First-principles data

According to HSEsol, MgTb2S4 (Fd-3m) (remark: 4f levels left out) has a calculated direct gap E_g^dir of 2.55 eV. According to HSEsol, MgAg2SiSe4 (I-4) has a calculated direct gap E_g^dir of 2.21 eV, a density ρ of 4.96 g/cm3 and an energy relative to competing phases of 12 meV atom⁻¹. At the DFT-HSE06 level, scandium oxybromide (R-3m) shows a calculated direct gap E_g^dir of 4.90 eV. According to DFT-HSE06, CmSI (Pmmn) has a calculated direct gap E_g^dir of 3.45 eV. According to DFT-r2SCAN, RuCu2O4 (P41) has a calculated direct gap E_g^dir of 0.35 eV. At the r2SCAN+U level, VMgSi2O6 (C2/c) shows a calculated direct gap E_g^dir of 2.80 eV. At the DFT-HSE06 level, HgBaO2 (I4/mcm) shows a calculated direct gap E_g^dir of 3.27 eV. According to r2SCAN+U, chromium trifluoride (R-3c) has a calculated direct gap E_g^dir of 3.56 eV.